Calculated properties

monoclinic Bi2Se3 (No. 11)
functional: HSE06 hybrid DFT
computed minimum direct energy gap: 1.46 eV
experiment: Bi2Se3 (rhombohedral, R-3m): band gap = 0.3 eV (single crystal)

K2LiAs3O9 (Pn-3)
functional: r2SCAN meta-GGA
volume per atom: 11.6 Å^3/atom

monoclinic Cu2SiO6Se (No. 14)
functional: r2SCAN+rVV10
density ρ: 4.52 g cm⁻³
formation energy with respect to competing phases: 107 meV/atom
atomisation energy per atom: 4.67 eV per atom

rhombohedral AlZnSbSe(01-18) surface (No. 160)
functional: r2SCAN+rVV10
γ_surf: 0.62 J/m²

KTc4O8 (C2/m), no spin
functional: r2SCAN meta-GGA
ΔHf: -1.58 eV per atom

hexagonal ReBaO3 (No. 194)
functional: HSE06 hybrid DFT
ΔHf: -2.14 eV per atom

monoclinic Al3ScB4O12 (No. 5)
functional: a fit to the RPA's screening (on r2SCAN's bands)
screening wavenumber: 1.54 Å⁻¹

orthorhombic SnHg2Pd(110) surface (No. 64)
functional: r2SCAN+rVV10
γ_surf: 0.61 J/m²

monoclinic Be2Zn3SiP2Se4 (No. 8)
functional: HSE06 hybrid DFT
computed minimum direct energy gap: 2.97 eV

monoclinic BiZn2Au (No. 11)
functional: r2SCAN+rVV10
volume per atom: 20.4 Å^3/atom

triclinic W2CuO6 (No. 2)
functional: r2SCAN meta-GGA
density ρ: 7.41 g cm⁻³
formation energy with respect to competing phases: 72 meV/atom
atomisation energy per atom: 6.08 eV per atom
density of states at the Fermi level: 0.14 per eV per atom

monoclinic WVScO7 (No. 14)
functional: r2SCAN+rVV10
density ρ: 5.23 g cm⁻³
formation energy with respect to competing phases: 34 meV/atom
atomisation energy per atom: 6.56 eV per atom